Simulation summary

Within BEEF-vdW, Au₂ZnAgPd₄In₄ (#8) (remark: doubtful: the cell and its end members may not have kept one structure) is found to have an AuAgPd₂In₂–AuZnPd₂In₂ mixing energy (P3m1 endmembers as reference) of -1.497 meV per atom.

Within optB88-vdW, substitutional Au on the Al site in B2 ruthenium aluminide (#221) (1 out of 16) is found to have a density of states within about 0.4 eV of the Fermi energy of 0.822 states/eV per atom.

Within HSE12, Hf₃PdNi₂Al₃(10-10) surface (#189) (thickness t = 18.0 Å) is found to have a workfunction of 4.0 eV.

Within revTPSS, SrPd3CuAg (P63/mmc) (remark: doubtful: it includes the strain energy of another functional's geometry) is found to have a formation energy from the elements of -0.2 eV per atom.

Substitutional P on the S site (site 1 of 2) in Ag₂Al₂S₃Se (#5) (1 out of 12) was studied in DFT-HSE06, where its calculated width of the largest electronic gap close to EF equals 1.623 eV, its calculated occupied-unoccupied gap equals 0.851 eV, its total spin magnetic moment of the cell equals 1 Bohr magnetons and its highest spin magnetic moment among all atomic sites equals 0.258 Bohr magnetons.

MgMnCr4Se8 (I-4m2) was studied in evGW@r2SCAN, where its calculated width of the largest electronic gap close to EF equals 2.165 eV and its calculated occupied-unoccupied gap equals 2.165 eV.

Within DFT-PBEsol, Ba2ZrTaO6 (Fm-3m) is found to have a bulk modulus of 177 GPa.

Substitutional Nb on the Mo site in Ti₂WMoC₃ (#1) (1 out of 4) was studied in DFT-PBEsol, where its density of states within about 0.4 eV of the Fermi energy equals 0.362 states/eV per atom.